- PtAl (space group P2₁3), freestanding [100]-oriented nanowire, 0.87 nm in diameter,, wire stoichiometry Al₁₀Pt₁₀, 20 atoms in the 1D unit cell: PBEsol on rescaled r2SCAN geometries (remark: this method missed its lab check on elements' work functions) electron work function 4.71 eV
- RuAl (space group Pm-3m), unsupported 0.42-nm-thick nanosheet with (110) faces, made, thickness of 2 atomic planes: PBEsol on rescaled r2SCAN geometries (remark: this method missed its lab check on elements' work functions) electron work function 4.63 eV